Computed values

## BaLaIr (P-3m1)
r2SCAN+rVV10 results
enthalpy of formation: -0.45 eV/atom

## La$_{10}$Si$_8$N$_3$ (P$\bar{6}$2m)
r2SCAN results
enthalpy of formation: -1.04 eV/atom

## MnNi9Al2 (P4/mmm)
r2SCAN results
enthalpy of formation: -0.34 eV/atom

## Mg$_2$Tl (P$\bar{6}$2m)
r2SCAN results
enthalpy of formation: -0.06 eV/atom

## SrInGa (C2/m)
r2SCAN results
enthalpy of formation: -0.56 eV/atom

## Rh$_5$Al$_6$ (Immm)
r2SCAN results
enthalpy of formation: -1.06 eV/atom

## C16H14N2O6S2 (P21/c)
r2SCAN+rVV10 results
enthalpy of formation: -0.26 eV/atom

## Sc4AsP2S (P2/m)
r2SCAN results
enthalpy of formation: -1.82 eV/atom

## TaW (P2$_1$/m)
r2SCAN results
enthalpy of formation: -0.07 eV/atom

## PdPtZn (Cm)
r2SCAN results
enthalpy of formation: -0.45 eV/atom

## K$_3$FeV$_2$O$_8$ (P$\bar{3}$m1)
r2SCAN+U results
enthalpy of formation: -2.29 eV/atom

## Ca$_2$ScRhO$_6$ (P2$_1$/c)
r2SCAN results
enthalpy of formation: -2.58 eV/atom

## La2MnC2 (C2/m, monoclinic)
r2SCAN results
enthalpy of formation: -0.18 eV/atom

## Hf7Ni3 (P63mc)
r2SCAN results
enthalpy of formation: -0.28 eV/atom

## Hf$_2$Cr$_3$Si (P6$_3$/mmc)
r2SCAN results
enthalpy of formation: -0.22 eV/atom

## Cs$_2$AlPu$_3$O$_{12}$ (R$\bar{3}$m)
r2SCAN results
enthalpy of formation: -2.60 eV/atom